| formula | symmetry | method | ΔH_mix relative to AlH3 (Fd-3m) and GaH3 (Fd-3m) [meV per atom] |
|---|---|---|---|
| Al3GaH12 | R-3m | r2SCAN | 9.127 |
| AlGa3H12 | R-3m | r2SCAN | 9.924 |